Calculated properties

1. gas-phase dissociative electron attachment e⁻ + Mn(allyl)2 → Mn(allyl)⁻ + allyl: CCSD(T)//ωB97X-D3(BJ) (remark: not checked against measurements; some of this molecule's thresholds have a large triples correction; a ground state's spin is unsure) thermochemical reaction threshold ΔE(0 K) 1.48 eV
2. gas-phase dissociative electron attachment e⁻ + GeMe3(dmp) → GeMe2(dmp)⁻ + CH3, dmp: 3-dimethylaminopropyl: r²SCAN-D4//ωB97X-D3(BJ) (remark: not checked against measurements) thermochemical reaction threshold ΔE(0 K) 1.91 eV
3. gas-phase dissociative ionization e⁻ + Te(NH2)(NEt2) → Te(NH2) + NEt2⁺ (rearranged) + 2 e⁻: B2GP-PLYP-D3(BJ)//ωB97X-D3(BJ) (remark: not checked against measurements) thermochemical reaction threshold ΔE(0 K) 6.91 eV
4. gas-phase ion-pair formation e⁻ + GaCl2(hmds) → GaCl2⁻ + hmds⁺ (rearranged) + e⁻, hmds: bis(trimethylsilyl)amido: PBE0-D3(BJ)//ωB97X-D3(BJ) (remark: not checked against measurements) thermochemical reaction threshold ΔE(0 K) 6.46 eV
5. inelastic electron scattering off gas-phase BCl3(tetrahydrofuran) yielding the ion pair BCl2(tetrahydrofuran)⁺ + Cl⁻, thf: tetrahydrofuran: CCSD(T)//ωB97X-D3(BJ) (remark: not checked against measurements) thermochemical reaction threshold ΔE(0 K) 6.32 eV
6. gas-phase dissociative electron attachment e⁻ + Hf(NMe2)3(SMe) → Hf(NMe2)3⁻ + SMe: r²SCAN-D4//ωB97X-D3(BJ) (remark: not checked against measurements) thermochemical reaction threshold ΔE(0 K) 3.89 eV
7. gas-phase dissociative electron attachment e⁻ + Mg(OH)(Me-amd) → Mg(Me-amd)⁻ + OH, Me-amd: N,N'-dimethylacetamidinato: CCSD(T)//ωB97X-D3(BJ) (remark: not checked against measurements) thermochemical reaction threshold ΔE(0 K) 4.43 eV
8. gas-phase dissociative electron attachment e⁻ + VCl3(OtBu) → VCl2(OtBu) + Cl⁻: ωB97M-V//ωB97X-D3(BJ) (remark: not checked against measurements) thermochemical reaction threshold ΔE(0 K) -0.61 eV
9. gas-phase dissociative ionization e⁻ + BMe(NMe2)2 → B(NMe2)2 + CH3⁺ + 2 e⁻: CCSD(T)//ωB97X-D3(BJ) (remark: not checked against measurements) thermochemical reaction threshold ΔE(0 K) 14.07 eV
10. gas-phase dissociative electron attachment e⁻ + Pt(MeCp)HMe2 → Pt(MeCp)HMe⁻ + CH3: PBE0-D3(BJ)//ωB97X-D3(BJ) (remark: not checked against measurements) thermochemical reaction threshold ΔE(0 K) 0.79 eV
11. the gas-phase dissociative ionization e⁻ + BMe2(CH2Ph) → BMe(CH2Ph)⁺ (rearranged) + CH3 + 2 e⁻: B2GP-PLYP-D3(BJ)//ωB97X-D3(BJ) (remark: not checked against measurements) thermochemical reaction threshold ΔE(0 K) 9.97 eV
12. gas-phase ion-pair formation e⁻ + NbEtF4 → NbF4⁻ + C2H5⁺ + e⁻: CCSD(T)//ωB97X-D3(BJ) (remark: not checked against measurements) thermochemical reaction threshold ΔE(0 K) 8.64 eV